DFT results

CuInSi2O6 (R3), +1% biaxial strain in the (0001) plane, other dimensions held | HSE06 hybrid DFT | CBM effective mass 0.36 m0
triclinic C5H6N2S5 (No. 2) | r2SCAN+D3(BJ) | CBM effective mass 1.27 m0